Calculated properties

δ-MoN in P63mc, C substituting for N (site 2 of 2), 1 in 16
functional: r2SCAN meta-GGA
energy of substitution: 1.08 eV

Cd4SSeTe2 in No. 160, Ag-for-Cd substitution (next to 3 Se and 1 Te), 1 in 16
functional: DFT (PBEsol)
energy of substitution: 1.34 eV

pyrite-type HAlO2, F-for-O substitution, 1 in 16
functional: SevenNet-0 (machine-learned potential)
energy of substitution: 0.19 eV

Cd2SSe in No. 160, Sb-for-Se substitution, 1 in 7
functional: DFT (PBE)
energy of substitution: 2.31 eV

hafnium titanium silicide HfTi7Si8 in No. 6, Nb-for-Ti substitution (site 7 of 7), 1 in 14
functional: DFT (PBE)
energy of substitution: 0.25 eV

Hf2Se3Te in P3m1, Sb substituting for Se (site 2 of 3), 1 in 12
functional: PET-OMat-S (machine-learned potential)
remark: doubtful: it includes the strain energy of another functional's geometry
energy of substitution: 2.50 eV

In3P2As in P-3m1, Se substituting for P, 1 in 8
functional: rSCAN
remark: doubtful: it includes the strain energy of another functional's geometry
energy of substitution: -1.28 eV

HfTi3 intermetallic in No. 123, Mo-for-Hf substitution, 1 in 8
functional: r2SCAN meta-GGA
energy of substitution: 0.21 eV